First-principles data

Compound; Symmetry; Case; Theory; Remark; E_form [eV per atom]
BaCaZr2O6; Pmm2; -; MACE-MPA-0 (machine-learned potential); -; -3.32
ThSb2 (thorium diantimonide); P4/nmm; -; DFT-LDA; doubtful: it includes the strain energy of another functional's geometry; -0.79
RhCoAl2; P4/mmm; -; AM05; doubtful: it includes the strain energy of another functional's geometry; -0.84
Pb5C2Ge3; I-4m2; -; r2SCAN meta-GGA; doubtful: it includes the strain energy of another functional's geometry; 0.80
CeLaFe2Si2; P4mm; -; MS2; doubtful: it includes the strain energy of another functional's geometry; -0.50
Ag3Cu3In2; Pmm2; -; PET-OMat-S (machine-learned potential); -; 0.03
SnFeGe; Ima2; in the ferromagnetic phase; DFT-LDA; -; 0.04
HfZr2TiO8; C222; -; r2SCAN meta-GGA; -; -3.68